When monoclinic lithium carbonate (Li₂CO₃) (C2, No. 5) is calculated with r2SCAN+rVV10, the density ρ is 2.10 g/cc and the cohesion energy is 5.27 eV atom⁻¹. Experiment gives Li2CO3 (zabuyelite, C2/c) a density of 2.1 g/cm³ (single crystal, calculated from X-ray cell).
We ran r2SCAN+rVV10 on monoclinic PdCu₂Cl₄ (C2/m, No. 12) and found that its density ρ is 4.34 g/cc, its energy above the convex hull of competing phases is 36 meV per atom and its cohesion energy is 3.22 eV atom⁻¹.
When rhombohedral TiCu₄S₄ (R3m, No. 160) is calculated with DFT-PBE, the density ρ is 4.31 g/cc, the energy above the convex hull of competing phases is -54 meV per atom and the cohesion energy is 4.13 eV atom⁻¹.
When tetragonal U₂SbTe (P4/mmm, No. 123) is calculated with DFT-PBE, the density ρ is 11.44 g/cc, the energy above the convex hull of competing phases is 89 meV per atom, the cohesion energy is 4.74 eV atom⁻¹ and the electronic DOS g(E_F) is 2.28 per eV per atom.
We ran DFT-r2SCAN on monoclinic Cu₂NiMn₂ (C2/m, No. 12) and found that its density ρ is 8.04 g/cc, its energy above the convex hull of competing phases is 34 meV per atom, its cohesion energy is 3.89 eV atom⁻¹ and its electronic DOS g(E_F) is 0.31 per eV per atom.
We ran DFT-r2SCAN on orthorhombic Be₃CaO₄ (Ama2, No. 40) and found that its density ρ is 2.83 g/cc, its energy above the convex hull of competing phases is 65 meV per atom and its cohesion energy is 6.08 eV atom⁻¹.
When tetragonal sodium lutetium double tungstate (NaLuW₂O₈) (I4̄, No. 82) is calculated with DFT-r2SCAN, the density ρ is 7.79 g/cc, the energy above the convex hull of competing phases is 7 meV per atom and the cohesion energy is 6.37 eV atom⁻¹.
When ZrMo2O8 (P213) is calculated with r2SCAN+U, the density ρ is 3.51 g/cc and the energy above the convex hull of competing phases is 11 meV per atom. In experiments on ZrMo2O8 (phase not stated), the density is 3.9 g/cm³.
We ran r2SCAN+U on orthorhombic RuMnSr₄O₈ (Cmmm, No. 65) and found that its density ρ is 5.48 g/cc and its energy above the convex hull of competing phases is -15 meV per atom.
When cubic chromium sulfide chloride (CrSCl) (F4̄3m, No. 216) is calculated with r2SCAN+rVV10, the density ρ is 3.29 g/cc, the energy above the convex hull of competing phases is 24 meV per atom and the cohesion energy is 3.98 eV atom⁻¹.
We ran DFT-r2SCAN on Sr2PdAs (Fm-3m) and found that its density ρ is 5.66 g/cc, its energy above the convex hull of competing phases is 220 meV per atom, its cohesion energy is 3.50 eV atom⁻¹ and its electronic DOS g(E_F) is 0.27 per eV per atom.
We ran r2SCAN+rVV10 on trigonal Na₄Rb₂O₃ (P3̄m1, No. 164) and found that its density ρ is 3.17 g/cc, its energy above the convex hull of competing phases is 44 meV per atom and its cohesion energy is 2.90 eV atom⁻¹.